Calculated properties

Q: What does r²SCAN+rVV10 give for MoTe2 [P-6m2]?
A: The E − E_2H is 11.59 meV/atom.